Calculations on the band of the antisymmetric Si-O stretch of O bonded to two Si (one mode per cell) at the reacting site after the step O-H* + SiHCl3 → O-SiHCl2* + HCl on amorphous SiO2 with 4.1 OH/nm² (1.5 nm² supercell) with PBEsol (remark: such values missed their lab check in r2SCAN+rVV10; one small patch, and a learned potential made the glass; the product may have lower forms) yield a wave number (harmonic) of 1123 1/cm.